With PBEsol, we obtain for Sc3Ti3W2Zn4 (space group I4/mmm, tetragonal) a volume per atom of 16.6 Å³ per atom.
Calculations on PbGeSi4 (space group Cm, monoclinic) with HSE06 yield a calculated bandgap of 0.52 eV.
With r²SCAN, we obtain for RbIrSe2 (space group R-3m, rhombohedral) a hole effective mass (harmonic mean over directions) of 0.796 m_0.
Calculations on Mg2IrCu3 (space group R-3m) with PBEsol yield a volume per atom of 14.3 Å³ per atom.